| Compound | Space group | System | Method | Result |
|---|---|---|---|---|
| CsLiTeBr6 | P312 | - | HSE06 | calculated band gap 3.38 eV |
| Co3AuSn2 | No. 164 | (10-10) surface plane, 14.9 Å film | r2SCAN+rVV10 | magnetic moment 0.68 μB per atom |